{"compound": "amorphous phase of InGaZnO4 (270 K/ps quench)", "system": "Ga atom (bonded to 4 O; 2.60 Å from the defect) at interstitial H (charge +1; as a hydroxyl; nearest metals Zn at 2.4 Å, In at 2.6 Å, Ga at 2.6 Å, In at 2.8 Å and In at 2.9 Å)", "method": "r²SCAN", "remark": "such values missed their lab check; a learned potential made the glass", "quadrupole coupling C_Q of ⁷¹Ga [MHz]": 17.4, "field-gradient asymmetry η": 0.55}